scalar-relativistic r²SCAN run on single gas-phase pair of neutral Os and Ir atoms, lowest state found, V(r)/(Z_1Z_2e²/4πε_0r) (remark: not checked against measurements) finished: screening function φ(0.45 Å) = 0.0410, screening function φ(0.5 Å) = 0.0319, screening function φ(0.6 Å) = 0.0194, screening function φ(0.7 Å) = 0.0124, screening function φ(0.8 Å) = 0.00812, screening function φ(0.9 Å) = 0.00535